Simulation summary

Within hybrid DFT (HSE06), Au4LiPd2 (Immm) is found to have a volume of 16 Å³ per atom.
GaIn3AlN5 (Imm2) was studied in HSE12s, where its volume equals 13 Å³ per atom.